First-principles data

- Ag2Cu2In3Sn (space group Pmm2): DFT (PBE) mean interatomic distance between silver and its 9 nearest neighbouring atoms 2.881 Å